Simulation summary

Crystal  Space group  expt.  Functional  Result
LaSCl  Pnma  LaSCl (orthorhombic, α-CeSI type, Pbca): density = 4.16 g/cm³ (X-ray density, X-ray powder diffraction)  GGA-PBE  D_calc 4.52 g/cm³; E_hull (compound itself excluded from the hull) 56 meV per atom; cohesion energy 5.20 eV per atom
RbPaF6  Cmme  -  r2SCAN meta-GGA  D_calc 4.97 g/cm³; E_hull (compound itself excluded from the hull) -37 meV per atom; cohesion energy 5.45 eV per atom
Ba2TaMoO6  P4/mmm  -  r2SCAN meta-GGA  D_calc 7.87 g/cm³; E_hull (compound itself excluded from the hull) 54 meV per atom; cohesion energy 6.40 eV per atom; DOS(E_F) 0.14 per eV per atom
K4V7SbO20  Pc  -  r²SCAN+U  D_calc 3.28 g/cm³; E_hull (compound itself excluded from the hull) 24 meV per atom